First-principles data

Calculations on rhombohedral IrAgTe₂ (R3̄m) with r²SCAN+rVV10 yield a bulk modulus B0 of 78 GPa. With r²SCAN+rVV10, we obtain for monoclinic La₈Sb₄Te₃ (C2/m) a DOS at the Fermi level of 0.54 per eV per atom. With r2SCAN meta-GGA, we obtain for triclinic Ru₃La₅ (P1̄) an orbital-resolved DOS at EF for La 5d (eV⁻¹ per La atom) of 0.70, an orbital-resolved DOS at EF for La 4f (eV⁻¹ per La atom) of 0.061 and an orbital-resolved DOS at EF for Ru 4d (eV⁻¹ per Ru atom) of 0.37. With r2SCAN meta-GGA, we obtain for tetragonal CuRuYSi₂ (I4̄m2) a CIE 1976 lightness of 76, a colour parameter a* of 0.00, a b* value of 9 and a C* value in CIELAB color space of 9.